DFT results

Q: What does GGA-PBE give for the neutral tungsten vacancy (site 1 of 3) in MoW3S2Se6 [Pm, monoclinic] (simulation box of 24 atoms)?
A: The computed E_LUMO − E_HOMO is 0.000 eV.